Formula	Symmetry	Case	Functional	Remark	Result
α-cristobalite SiO2(101) slab with single (Q3) silanols at a coverage of 4.9 nm⁻²	-	In atom (bonded to 3 C, and to O of the surface) of intact adsorbed InMe3, coverage 0.61 per nm²	HSE06 ΔSCF on r²SCAN+rVV10 geometries	not checked against measurements	In 3d5/2 binding energy shift relative to In bonded to 3 C in gas-phase trimethylindium -1.01 eV
amorphous InGaZnO4 (a-InGaZnO4)	-	H atom (of a hydroxyl; nearest O at 0.982 and 1.81 Å; its O has Ga at 1.91 Å (which has 5 O), In at 2.27 Å (6 O), In at 2.57 Å (6 O)) at interstitial H (charge +1; as a hydroxyl; nearest metals Ga at 2.4 Å, In at 2.5 Å, In at 2.7 Å, In at 2.9 Å and In at 3.0 Å)	LAK on r²SCAN geometries	such values missed their lab check, which had only other elements; a learned potential made the glass	²H NMR quadrupolar coupling parameter C_Q 0.239 MHz; quadrupole asymmetry parameter η 0.08
pseudomorphic Ru on Ta(100)	-	3 monolayers	r²SCAN+rVV10	-	work function Φ 4.19 eV; nearest-neighbor distance from the first layer to substrate Ta 2.71 Å; q_Bader per atom (first layer) -0.66 e; absolute Hirshfeld spin moment per atom of the top layer 1.02 Bohr magnetons; d-band center (ε_d) of the topmost layer relative to E_F -1.36 eV
PSG with a cation fraction P/(P + Si) of 1/9 (model Si32P4O74)	-	one Xe atom, at one cell's lowest site, centred 3.25 Å from the nearest atom of the undisturbed glass, closest contact Xe to O 3.32 Å	r²SCAN on r²SCAN+rVV10 geometries	not checked against measurements; the glass is a bond-switching model	energy of solution from the gas phase (negative if energetically favourable) 0.00 eV
clean Ru(0001)	-	Cl atom (bonded to Si, and to Ru of the surface; one of 2 alike) of intact adsorbed Si2Cl6, coverage 0.99 per nm²	r²SCAN ΔSCF on r²SCAN+rVV10 geometries	its lab check passed, but had no case like this; at best metastable, as a reacted form is lower	BE(Cl 2p3/2) relative to the Fermi edge with single-line experimental calibration 200.38 eV
third transition state in the aqueous cleavage of the Si-N bond of Si(NH2)3-N(SiH3)2 (a cluster model of silicon nitride) by H3PO4 with H3O⁺	-	3 further explicit waters, etchant at 1 mol/L, its parts already together, associative path; at this point: Si-O forms	ωB97M-V/SMD//B3LYP-D4	-	Wiberg bond order between the central Si and the leaving N 0.78; central Si atomic charge (IAO) 1.75 e; IAO atomic charge on the departing N atom -1.33 e; Si-O Wiberg bond order (forming bond) 0.05
AlCpCl adsorbed on Al/Co-terminated CoAl(110)	-	-	rev-vdW-DF2	-	minimum adsorbate–surface Al–Co distance 2.42 Å; shortest bond from adsorbate Al to surface Al 2.54 Å; minimum adsorbate–surface C–Co distance 2.08 Å; minimum adsorbate–surface C–Al distance 2.28 Å; aluminum–carbon bond length in the adsorbate 2.18 Å; r_max(C–C), adsorbate-internal bonds 1.52 Å
the gas-phase dissociative ionization e⁻ + IrF(NH2) → Ir(NH2)⁺ + F + 2 e⁻	-	-	CCSD(T)//ωB97X-D3(BJ)	not checked against measurements; a ground state's spin is unsure	thermodynamic threshold energy at 0 K 12.89 eV
the reaction CCHCHO* → CHCHC* + O* on Ir(111)	-	-	harmonic transition-state theory on r²SCAN+rVV10//rev-vdW-DF2	the same calculation in rev-vdW-DF2 missed its lab check on barriers	log10 of the forward rate coefficient in s⁻¹ at 200 °C -3.7; log10 of the forward rate coefficient in s⁻¹ at 300 °C -0.8; log10 of the forward rate coefficient in s⁻¹ at 400 °C 1.2; log10 of the backward rate constant in site⁻¹ s⁻¹ at 300 °C and unit coverages 0.9
gas-phase DEA reaction SnH2(CF3) + e⁻ → SnH(CF3) + H⁻	-	-	PBE0-D3(BJ)//ωB97X-D3(BJ)	not checked against measurements	thermodynamic threshold energy at 0 K 1.31 eV
the aqueous cleavage of the Si-H bond of Si(GeH3)(SiH3)(OH)-H (a cluster model of SiGe) by OH⁻	-	3 further explicit waters, etchant at 1 mol/L, associative path	ωB97M-V/C-PCM//B3LYP-D4	this method missed its lab check	ΔG of the reactant complex vs. separated reactants (25 °C) -17.3 kJ/mol; Gibbs energy of activation for TS1 measured from the separated reactants (Si-O formation and H transfer, 25 °C) 30.4 kJ/mol; ΔG_IM relative to the sum of the isolated reactants (adduct intermediate, T = 25 °C) -9.3 kJ/mol; TS2 free energy referenced to the infinitely separated reactants (Si–H bond rupture and 2-fold H transfer, 25 °C) 27.4 kJ/mol; ΔG of the product complex vs. separated reactants (25 °C) -92.6 kJ/mol
clean α-Al2O3(0001) surface	-	etch step SF4(g) → F (on 1 Al) + SF3 (near the surface, with no covalent bond to it), where the SF3 is held as a cation (SF4 breaking its S-F bond), 1.37 nm² cell	r²SCAN+rVV10	not checked against measurements	E_a from the start of the path 0.13 eV; ΔE_TS vs. isolated reactants -1.83 eV; reverse activation energy 0.16 eV
WO3	P21/c	Ru_W	DD-RSH-CAM	a charge may not be stable; a lower state may be missing	lowest stable charge state -4 e
4H-SiC	-	Si_i, 4H polytype, charge -2, C1 symmetry, atom: the defect's Si, with 2 C and 4 Si as neighbours	DFT-r2SCAN	further local modes may be missing	ω_E (stiffest axis, all other atoms clamped) 625 cm-1; ν̃_E (intermediate-stiffness axis, all other atoms fixed) 515 cm-1; ν̃_E (softest axis, all other atoms fixed) 359 cm-1
Cu	Fm-3m	Si-N pair (Si on Cu's site and interstitial N), 108-site supercell, 4.04 Å apart, sharing 1 host neighbour, N beside 6 Cu	PBEsol on rescaled r²SCAN geometries	not checked against measurements; may not be converged with the k-mesh	pair binding energy (positive when binding is favorable) 0.003 eV
ZrBe2	P6/mmm	r2SCAN structure	PBEsol + Boltzmann transport with a constant mean free path	the same calculation in r2SCAN missed its lab check; the lattice has imaginary phonons at 295 K in one or more functionals	ordinary low-field Hall coefficient R_H for B ∥ a at 295 K (negative for electrons) 0.477 ×10⁻¹⁰ m³/C; R_H (ordinary, B → 0, B ∥ c, T = 295 K, negative if electron-like) 3.34 ×10⁻¹⁰ m³/C; direction-averaged ordinary low-field Hall coefficient R_H at 295 K (negative for electrons) 1.43 ×10⁻¹⁰ m³/C
gaseous CuOCl	-	-	ωB97M-V//ωB97X-D3(BJ)	-	ground-state spin multiplicity (2S+1) 3
gaseous SiH(NMe2)2	-	name: bis(dimethylamido)hydridosilicon	B2GP-PLYP-D3(BJ)//ωB97X-D3(BJ)	not checked against measurements	vertical ionisation energy (VIE) 6.60 eV; first adiabatic ionization energy 5.33 eV; VEA 0.15 eV; electron affinity E(optimized neutral) − E(optimized anion) 0.92 eV; negative-ion vertical detachment energy 1.84 eV
surface-bound CH2CCH on silicon-terminated TaSi2(10-12)	-	-	optB88-vdW//rev-vdW-DF2	the same calculation in rev-vdW-DF2 missed its lab check; the surface itself rearranges	E_form using CH4 gas and H2 gas as references 2.83 eV
prereaction complex for MoO2Br2(g) + Si(OSiH3)3(g) → MoOBr2(g) + Si(O)(OSiH3)3(g)	-	doublet; second reactant: a molecular model of an E′ centre, which is a threefold Si with an unpaired electron; surface modeled: silica	PBE0-D3(BJ)//ωB97X-D3(BJ)	not checked against measurements	enthalpy relative to the separated reactants at 298 K -29.3 kJ/mol
gas-phase ion-pair formation e⁻ + InMe2(acac) → InMe2⁺ + acac⁻ + e⁻	-	acac: acetylacetonato	r²SCAN-D4//ωB97X-D3(BJ)	not checked against measurements	thermodynamic threshold energy at 0 K 7.20 eV
N on O's site in amorphous In-Zn oxide (In:Zn = 2:1)	-	at an O site originally bonded to In at 2.10 Å, In at 2.18 Å, In at 2.26 Å, In at 2.26 Å	DFT-HSE06	a learned potential made the glass; not checked against measurements, and a related check on crystals missed; one site in one model	ΔE_rxn of O vacancy filling (½N2 reference, charge 0 → -1, E_F = E_C, negative when favored) 1.24 eV; ΔE_rxn of O vacancy filling (½N2 reference, charge +2 → -1, E_F = E_C, negative when favored) 2.01 eV
amorphous In-Ga-Zn-O (In:Ga:Zn = 1:3:6)	-	O atom (bonded to 3 Ga; 3.13 Å from the defect) at an O vacancy (charge 0; the missing O was bonded to 1 Ga and 3 Zn; nearest metals Zn at 1.5 Å, Ga at 1.5 Å, Zn at 2.0 Å, Zn at 2.3 Å and Zn at 3.4 Å)	DFT-r2SCAN	such values missed their lab check; a learned potential made the glass	¹⁷O C_Q 5.33 MHz; quadrupole asymmetry parameter η 0.59
excess In atom in non-crystalline Ti37Al27C36	-	relaxed from the largest voids, mean over sites	RPBE on r²SCAN geometries	the same calculation in r2SCAN missed its lab check; a learned potential made the glass; other atoms move most in some hops; single hops understate the barrier to diffusion	minimum single-hop barrier 1.18 eV; saddle-point energy of the lowest-barrier hop relative to bulk In 2.51 eV
C dangling bond (backed by three Si) near the interface of nitrided SiO2 on 4H-SiC(11-20)	-	0.8 Å into the 4H-SiC from interface 2	TASK	one site in one model; the same calculation in HSE06 failed its lab check	0/-1 trap level above the valence band edge of 4H-SiC 1.31 eV
isolated neutral Ne–Al atom pair	-	lowest electronic state found, relative to the separate atoms	scalar-relativistic PBE0	not checked against measurements; the basis may hold a barely bound electron too tightly	pair potential V(r) at r = 0.125 Å 6872.1 eV
PH3/β-Si3N4(0001) with 6.0 NH2 and 6.0 NH per nm²	-	coverage 0.67 per nm², intact	r²SCAN+rVV10	not checked against measurements	E_ad (negative values indicate attraction to the surface) -0.25 eV
bare W(110)	-	reaction PhNMe2 → C8H10N* + H* (by C-H scission; PhNMe2 = N,N-dimethylaniline), 1.13 nm² cell	rev-vdW-DF2//r²SCAN+rVV10	not checked against measurements	reaction energy from the separated reactants to the adsorbed products -3.88 eV
otherwise H-covered Si(110)	-	reaction Ge2H6(g) → Ge2H5* + H* (dissociative adsorption) at two bonded surface atoms (bare Si and bare Si), 1.25 nm² cell	HSE06-D3(BJ)//r²SCAN+rVV10 with a CCSD(T) cluster correction	r2SCAN+rVV10 missed its lab check on barriers; other bonds change too; the product isn't quite the equation's	reverse activation energy 1.45 eV
gaseous CuCp(CNMe)	-	name: (cyclopentadienyl)(methyl isocyanide)copper	ωB97X-D3(BJ)	-	Cu partial atomic charge (Hirshfeld) 0.34 e; Hirshfeld (stockholder) charge of coordinated cyclopentadienyl -0.43 e; Hirshfeld charge on the methyl isocyanide ligand 0.09 e
a-InGaO (In:Ga = 1:1)	-	In atom (with a share of the trapped electrons; neighbours O at 2.11, 2.17, 2.17, 2.37 and 2.41 Å; nearest metal In at 2.70 Å; 3.04 Å from the defect) at interstitial H (charge -1; as a hydroxyl; nearest metals In at 2.6 Å, In at 2.7 Å, Ga at 2.8 Å, In at 2.8 Å and In at 3.0 Å)	LAK ΔSCF on r²SCAN geometries	not checked against measurements; a learned potential made the glass; the structure isn't a minimum in HSE06; metals trap two of the electrons, and in HSE06 such forms are almost never as stable as charge +1; includes a lasting rearrangement of the glass; without the cell's charged background, about 0.2 eV higher per unit of positive charge	In 3d core-level shift (CLS) from the mean In binding energy in the pristine film -0.69 eV
gas-phase reaction BiH2(NH2) → BiH2 + NH2	-	-	a collision-limit estimate on CCSD(T)//PBE0-D3(BJ)	not checked against measurements	common logarithm of an upper bound on the high-pressure-limit rate constant in s⁻¹ at 200 °C -6.1; common logarithm of an upper bound on the high-pressure-limit rate constant in s⁻¹ at 300 °C -2.0; common logarithm of an upper bound on the high-pressure-limit rate constant in s⁻¹ at 400 °C 0.8